| crystal | case | functional | remark | shortest Ti-Ti bond length in the cluster [angstrom] | shortest bond length to surface O [angstrom] | Σq_Bader over the cluster atoms [e] | Σm_Hirshfeld over the cluster atoms (spin only) [μ_B] | binding energy of the cluster to the surface, relative to the free cluster in the same frozen geometry (positive if bound) [eV] |
|---|---|---|---|---|---|---|---|---|
| cluster of 2 titanium atoms on hydroxylated monoclinic HfO₂(1̄11) with 2.3 terminal OH per nm² and 2.3 bridging OH per nm² | lowest form found, including any reaction with the surface | r2SCAN+rVV10 | it reacts with the surface, and a lower structure may well be missing | 2.57 | 1.86 | 1.32 | 2.0 | 4.85 |